Compound; Method; Result
oxygen on Ir(111) at +1.3% strain; r2SCAN (VASP, free layers: 2, k points: 18, layers: 4); "energy of adsorption of oxygen at 1/4 ML surface coverage -1.83 eV; work function at 1/4 ML relative to the clean surface 0.09 eV"
O/Pd(111) at +2% strain; the mean of r2SCAN and BEEF-vdW; "energy of adsorption of oxygen at 1/4 ML surface coverage -1.49 eV; E_ads(O) from 1/4 to 1/2 ML -0.79 eV; incremental adsorption energy of O from 1/2 to 1 ML coverage 0.38 eV; work function at 1/4 ML relative to the clean surface 0.56 eV; ν(O–surface) at 1/4 ML coverage 429 cm^-1; energy cost of switching the first and second atomic layers with O on the surface 0.00 eV atom⁻¹"